We ran r²SCAN+U on Cr2ZrO7 (Pnnm, No. 58) and found that its local magnetic moment on Cr is 0.81 μ_B and its local magnetic moment on Zr is 0.03 μ_B.
We ran r²SCAN+rVV10 on C24H12Cl4FeO10S8 (C2/m, No. 12) and found that its local magnetic moment on Fe is 3.81 μ_B.
When MgCo2Mn4O12 (C2, No. 5) is calculated with r²SCAN+U+rVV10, the local magnetic moment on Co is 0.05 μ_B.
When Y4CoBi (C2/c) is calculated with r2SCAN, the local magnetic moment on Co is 1.20 μ_B and the local magnetic moment on Bi is -0.03 μ_B.
When MnCoNi4 (Pmmm, No. 47) is calculated with r2SCAN, the local magnetic moment on Mn is 3.54 μ_B and the local magnetic moment on Co is 2.03 μ_B.
When LaCo13 (Fm-3c, No. 226) is calculated with r2SCAN, the local magnetic moment on La is -0.27 μ_B.
We ran r2SCAN on Na3MnPu2S6 (C2/m, No. 12) and found that its local magnetic moment on Mn is 4.41 μ_B and its local magnetic moment on Pu is 4.43 μ_B.
When KIrIO6 (P312, No. 149) is calculated with r2SCAN, the local magnetic moment on Ir is 0.44 μ_B.